transition-state theory on optB88-vdW//r2SCAN+rVV10 predicts that the reaction Hf(MeCp)2Me(OMe) → Hf(MeCp)2(OMe)* + Me* (Hf(MeCp)2Me(OMe) = methoxo(methyl)bis(methylcyclopentadienyl)hafnium) at a full inhibitor layer of butylphosphonic acid (bound by BuPO3H2 → PC4H10O3* + ½ H2; 5.4 per nm²), less one molecule per cell, on bare W(110) (1.48 nm² cell, gas at 10 Pa) (remark: not checked against measurements; from a constrained structure, not a true saddle; the inhibitors move aside, over an unknown barrier; the reference layer relaxed to a lower form; with estimated vibrations) has a log10 k_fwd (k_fwd in s⁻¹, adsorbed reactant) at 250 °C of -52.3.

transition-state theory on HSE06-D3(BJ)//r2SCAN+rVV10 gives the reaction O-H* + Ru(C6H6)(chd) → O-Ru(chd)(C6H6·H)* (Ru(C6H6)(chd) = (benzene)(1,3-cyclohexadiene)ruthenium) on amorphous SiO2 with 4.1 OH per nm² (1.45 nm² cell, gas at 10 Pa) (remark: r2SCAN+rVV10 missed its lab check on sticking probabilities; a lower path may exist; one patch of a glass that a learned potential made; the slab has a lower form; with estimated vibrations) a log10 k_fwd (k_fwd in s⁻¹, adsorbed reactant) at 250 °C of -6.6.

transition-state theory on optB88-vdW//r2SCAN+rVV10 gives the reaction O-H* + HfCp(NMe2)3 → O-Hf(C5H5)(NMe2)2* + HNMe2 (HfCp(NMe2)3 = (cyclopentadienyl)tris(dimethylamido)hafnium) at a full inhibitor layer of trimethoxy(propyl)silane (bound by Si(nPr)(OMe)3 + H* → SiC5H13O2* + CH4O; 2.5 per nm²) on amorphous HfO2 with 6.7 OH per nm² (1.19 nm² cell, gas at 10 Pa) (remark: not checked against measurements; from a constrained structure, not a true saddle; one patch of a glass that a learned potential made; with estimated vibrations) a log10 k_fwd (k_fwd in s⁻¹, adsorbed reactant) at 250 °C of -31.6.

transition-state theory on optB88-vdW//r2SCAN+rVV10 gives the reaction [C5H7O2]* + MoO2Br2 → Br* + [C5H7O2]MoO2Br at a full inhibitor layer of acetylacetone (enol) (bound by Hacac + NH2* → C5H7O2* + NH3; 3.4 per nm²), less one molecule per cell, on amorphous Si3N4 with 4.3 NH2 and 4.3 NH per nm² (1.16 nm² cell, gas at 10 Pa) (remark: not checked against measurements; its edge-sharing tetrahedra may be unusually reactive; one patch of a glass that a learned potential made; the slab has a lower form; with estimated vibrations) a log10 k_fwd (k_fwd in s⁻¹, adsorbed reactant) at 400 °C of -7.2.

transition-state theory on optB88-vdW//r2SCAN+rVV10 predicts that the reaction NiCp2 → Ni(C5H5)* + C5H5* (NiCp2 = bis(cyclopentadienyl)nickel) on clean Ru(0001) (supercell area 1.01 nm², p_gas = 10 Pa) (remark: r2SCAN+rVV10 missed its lab check on sticking probabilities; a higher saddle may lie on the way; crowded by its periodic images; the adsorbed molecule has a nearly broken bond; with estimated vibrations) has a log10 k_fwd (k_fwd in s⁻¹, adsorbed reactant) at 250 °C of 10.2.

transition-state theory on ωB97M-V//r2SCAN+rVV10 gives the reaction EtSH → SEt* + H* (by S-H scission; EtSH = ethanethiol) on amorphous Al2O3 with 7.2 OH/nm² (supercell area 1.11 nm², p_gas = 10 Pa) (remark: r2SCAN+rVV10 missed its lab check on sticking probabilities; one patch of a glass that a learned potential made; the slab has a lower form; with estimated vibrations) a log10 k_fwd (k_fwd in s⁻¹, adsorbed reactant) at 250 °C of 5.1.